Calculated properties

compound, space group, system, theory, remark, result
Mg6SeTe5, P3m1, +3.6% shear deformation between [1-100] and [0001], HSEsol, -, computed VBM–CBM gap 2.69 eV
K4PbTe3, I4/mcm, -, LDA, -, electron effective mass 0.11 mₑ
manganese mononitride, I-4m2, "+1.5% (001) biaxial strain, out-of-plane dimension fixed", PBE, -, net magnetization 0.00 μ_B/atom
NbMoN2, Pmm2, -3.6% biaxial strain in the (001) plane, optB88-vdW, -, atomic volume 10.2 Å³/atom
K2SnWO6, P4/mmm, -, TPSS, -, mean density of states in a window of roughly ±0.2 eV centred on EF 0.087 states/eV per atom
InP3, R-3m, -, PBEsol, doubtful: it includes the strain energy of another functional's geometry, formation energy per atom -0.09 eV per atom
GeZrCSn, P3m1, -, LDA, doubtful: it includes the strain energy of another functional's geometry, formation energy per atom 0.42 eV per atom
PbC3, P-4m2, -, rev-vdW-DF2, without LO-TO splitting, top zone-centre optical mode 853 cm^-1